Calculated properties

r2SCAN meta-GGA gives GaAl6Sb7 (P63) a net spin moment of 0.00 Bohr magnetons per atom. r2SCAN meta-GGA predicts that TlCu3Re6Te3Se3S5 (R3c) has a net spin moment of 0.00 Bohr magnetons per atom. r2SCAN+rVV10 predicts that PtSbAs (P213) has a net spin moment of 0.00 Bohr magnetons per atom. r2SCAN meta-GGA gives Ca2TaNbO4F2 (Ima2) a net spin moment of 0.00 Bohr magnetons per atom. r2SCAN+rVV10 predicts that CdCaSe2 (R-3m, #166) has a net spin moment of 0.00 Bohr magnetons per atom. r2SCAN meta-GGA predicts that Bi3BaO4SeI (P4/nmm, #129) has a net spin moment of 0.00 Bohr magnetons per atom. r2SCAN+U gives HgCu2Cs4O4 (C2/m, #12) a net spin moment of 0.00 Bohr magnetons per atom. r2SCAN meta-GGA predicts that MgZn3Se4 (I-42m) has a net spin moment of 0.00 Bohr magnetons per atom. r2SCAN meta-GGA predicts that Cu6CdZn5 (P-3m1) has a net spin moment of 0.00 Bohr magnetons per atom. r2SCAN meta-GGA predicts that In2AgLa3Se8 (Cmc2_1, #36) has a net spin moment of 0.00 Bohr magnetons per atom. r2SCAN+rVV10 gives C17H50Br (P1) a net spin moment of 0.00 Bohr magnetons per atom. r2SCAN meta-GGA gives Sn2TlBr5 (I4/mcm, #140) a net spin moment of 0.00 Bohr magnetons per atom. r2SCAN+rVV10 predicts that ordered BaAlGe0.75Si0.25 (Pmm2, #25) (remark: the magnetic order is undecided) has a net spin moment of 0.06 Bohr magnetons per atom. r2SCAN+rVV10 predicts that Be3GeP2Te2 (P-4m2, #115) has a net spin moment of 0.00 Bohr magnetons per atom. DFT (PBEsol) gives Ti3N5 (P4/mmm, #123) a net spin moment of 0.00 Bohr magnetons per atom. r2SCAN meta-GGA predicts that GaS (Pnnm) has a net spin moment of 0.00 Bohr magnetons per atom. r2SCAN+U gives CrGaF6 (P312, #149) (remark: the magnetic order is undecided) a net spin moment of 0.38 Bohr magnetons per atom. r2SCAN+rVV10 predicts that In2TlP3S12 (C2, #5) has a net spin moment of 0.00 Bohr magnetons per atom. r2SCAN meta-GGA predicts that BeSiS3 (I-42d, #122) has a net spin moment of 0.00 Bohr magnetons per atom. HSEsol gives AlGa2As3 (C2, #5) a net spin moment of 0.00 Bohr magnetons per atom. r2SCAN+rVV10 gives AlP (P4_2/mnm, #136) a net spin moment of 0.00 Bohr magnetons per atom. r2SCAN meta-GGA gives RhZr4N2 (I4/mmm, #139) a net spin moment of 0.00 Bohr magnetons per atom. r2SCAN+U gives MnO2 (Pa-3, #205) a net spin moment of 0.00 Bohr magnetons per atom. HSE06 hybrid DFT gives KLa2Ga3Ge5As4O2 (Pm) a net spin moment of 0.00 Bohr magnetons per atom. r2SCAN meta-GGA predicts that Ti4La2O11 (P321, #150) has a net spin moment of 0.00 Bohr magnetons per atom. r2SCANh gives NiLaSrO4 (I4mm, #107) (remark: the magnetic order is undecided) a net spin moment of 0.00 Bohr magnetons per atom. r2SCAN meta-GGA gives SrNa3O (P4/nmm, #129) a net spin moment of 0.00 Bohr magnetons per atom. r2SCAN+rVV10 predicts that Pb8InRbCs4 (R-3m, #166) has a net spin moment of 0.00 Bohr magnetons per atom. r2SCAN+U predicts that Mg4NiO5 (P63/mmc) has a net spin moment of 0.00 Bohr magnetons per atom. HSE06+D3 predicts that ordered W0.25Mo0.75Se0.5S1.5 (P3m1, #156) has a net spin moment of 0.00 Bohr magnetons per atom. r2SCAN meta-GGA predicts that YLaB4C4 (P4/mbm, #127) has a net spin moment of 0.00 Bohr magnetons per atom. r2SCAN meta-GGA gives Cu5Li2S5 (P6_3/mmc, #194) a net spin moment of 0.00 Bohr magnetons per atom.